Computed values

At the transition-state theory on r²SCAN+rVV10 (no better than guessing on published processes) level, the initial uptake of bis(ethylcyclopentadienyl)ruthenium after the inhibitor hexamethyldisilazane (100 Pa; a layer with a one-molecule gap in each cell wherever it stays) on bare Ru(0001) versus amorphous Si3N4 with 4.3 NH2 and 4.3 NH per nm² (precursor at 10 Pa) (remark: this method missed its lab check on sticking probabilities; first steps on ideal surfaces, not a film's selectivity; one patch of a glass that a learned potential made; the slab has a lower form; this approach missed its lab check on selectivity; uptake on Ru(0001) may be too high; uptake on Si3N4 is rough) shows an orders of magnitude by which uptake on Ru(0001) is faster than on Si3N4 at 150 °C of 24.2, an orders of magnitude by which uptake on Ru(0001) is faster than on Si3N4 at 250 °C of 20.6 and an orders of magnitude by which uptake on Ru(0001) is faster than on Si3N4 at 350 °C of 18.1.